1. (0001) hexagonal close-packed ruthenium surface: r2SCAN WF 5.01 eV; vs experiment: work function = 5.4 eV (hcp, single crystal, (0001) face)
2. (112) D022 titanium trialuminide surface: r2SCAN WF 4.21 eV